Calculated properties

We ran GGA-PBEsol on CdZrN2 in I41/amd and found that its formation energy is -0.79 eV per atom.

We ran r²SCAN on YPd2Sn2 in P4/nmm, no. 129 (remark: without LO-TO splitting) and found that its highest zone-center phonon frequency is 224 cm⁻¹.

When C16H10ZnN4S4 in C2 (+2% biaxial strain in the (010) plane) is calculated with HSE06+D3(BJ) (remark: doubtful: the result may have an error that comes from the set-up or the analysis), the mean electron effective mass is 2.62 electron masses.

We ran rev-vdW-DF2 on CH4N2S in P4/nmm, no. 129 and found that its volume is 11.1 Å³ per atom.